r²SCAN predicts that ordered IrPTe0.25Se0.75 [R3] has a directional harmonic mean hole mass ⟨1/m_h*⟩⁻¹ of 0.553 m0.

GGA-PBEsol gives AuCu2PS4 [I-42m] (remark: doubtful) a directional harmonic mean hole mass ⟨1/m_h*⟩⁻¹ of 0.404 m0.

MS0 gives ordered Mg0.5Hg0.5O [P63/mmc] a directional harmonic mean hole mass ⟨1/m_h*⟩⁻¹ of 1.463 m0.

rev-vdW-DF2 gives PbMg4Te2Se3 [Cm] (remark: doubtful) a directional harmonic mean hole mass ⟨1/m_h*⟩⁻¹ of 1.345 m0.

r²SCAN gives Mg7S2Se3Te2 [R3m] a directional harmonic mean hole mass ⟨1/m_h*⟩⁻¹ of 0.528 m0.

DFT-LDA gives ordered NaAl0.5Ga0.5S2 [I-4] a directional harmonic mean hole mass ⟨1/m_h*⟩⁻¹ of 0.656 m0, an arithmetic mean of the Voigt and Reuss shear moduli of 9.76 GPa, a Young's modulus (Voigt–Reuss–Hill average) of 27.02 GPa, a stiffness matrix element C11 of 88.60 GPa and a stiffness matrix element C12 of 34.35 GPa.

WC gives BaSrCa2Sb2O [I4mm] a directional harmonic mean hole mass ⟨1/m_h*⟩⁻¹ of 0.206 m0.

GGA-PBEsol gives CaInAlTe4 [P4/nbm] a directional harmonic mean hole mass ⟨1/m_h*⟩⁻¹ of 0.460 m0, an arithmetic mean of the Voigt and Reuss shear moduli of 15.47 GPa, a Young's modulus (Voigt–Reuss–Hill average) of 39.17 GPa, a stiffness matrix element C11 of 40.87 GPa and a stiffness matrix element C12 of 22.66 GPa.